[ωB97M-V//ωB97X-D3(BJ)] gas-phase ion-pair dissociation e⁻ + TiF4(AsH3) → TiF3(AsH3)⁺ + F⁻ + e⁻ (remark: not checked against measurements): reaction threshold energy from thermochemistry at 0 K = 9.53 eV
[r²SCAN-D4//ωB97X-D3(BJ)] WF⁻ formation by electron attachment to gas-phase WHF with loss of a neutral hydrogen atom (remark: not checked against measurements): reaction threshold energy from thermochemistry at 0 K = 2.08 eV
[B2GP-PLYP-D3(BJ)//ωB97X-D3(BJ)] gas-phase dissociative electron attachment e⁻ + CoCp(C2H4) → Co(C2H4) + Cp⁻ (remark: not checked against measurements; spin-contaminated; a ground state's spin is unsure): reaction threshold energy from thermochemistry at 0 K = 2.37 eV
[B2GP-PLYP-D3(BJ)//ωB97X-D3(BJ)] gas-phase electron-impact dissociative ionization AsO2(OH) + e⁻ → OH⁺ + AsO2 + 2e⁻ (remark: not checked against measurements): reaction threshold energy from thermochemistry at 0 K = 16.06 eV
[ωB97M-V//ωB97X-D3(BJ)] gas-phase dissociative ionization e⁻ + SiF3(OtBu) → SiF2(OtBu)⁺ + F + 2 e⁻ (remark: not checked against measurements): reaction threshold energy from thermochemistry at 0 K = 14.40 eV
[ωB97M-V//ωB97X-D3(BJ)] the gas-phase dissociative ionization e⁻ + nPrCHO → CH3CH2CHCHO⁺ (rearranged) + H + 2 e⁻, parent molecule: butanal: reaction threshold energy from thermochemistry at 0 K = 10.58 eV
[r²SCAN-D4//ωB97X-D3(BJ)] reaction RuCl3(OH)(g) + e⁻ → RuCl3⁺(g) + OH(g) + 2e⁻ (remark: not checked against measurements): reaction threshold energy from thermochemistry at 0 K = 11.89 eV
[CCSD(T)//ωB97X-D3(BJ)] gas-phase dissociative electron attachment e⁻ + AlH(OEt) → AlH⁻ + OEt (remark: not checked against measurements; a structure keeps a stray imaginary mode): reaction threshold energy from thermochemistry at 0 K = 3.23 eV
[CCSD(T)//ωB97X-D3(BJ)] gas-phase ion-pair formation e⁻ + TeCl(OiPr) → TeCl⁻ + OiPr⁺ (rearranged) + e⁻ (remark: not checked against measurements): reaction threshold energy from thermochemistry at 0 K = 5.75 eV
[B2GP-PLYP-D3(BJ)//ωB97X-D3(BJ)] gas-phase dissociative ionization e⁻ + InCl3(py) → InCl3 + pyridine⁺ + 2 e⁻, py: pyridine (remark: not checked against measurements): reaction threshold energy from thermochemistry at 0 K = 10.64 eV
[ωB97M-V//ωB97X-D3(BJ)] gas-phase negative ion formation via e⁻ + AsF2 → AsF + F⁻ (remark: not checked against measurements): reaction threshold energy from thermochemistry at 0 K = 1.25 eV
[r²SCAN-D4//ωB97X-D3(BJ)] the gas-phase ion-pair formation e⁻ + InMe(NMe2)2 → In(NMe2)2⁺ + CH3⁻ + e⁻ (remark: not checked against measurements; a ground state's spin is unsure): reaction threshold energy from thermochemistry at 0 K = 8.93 eV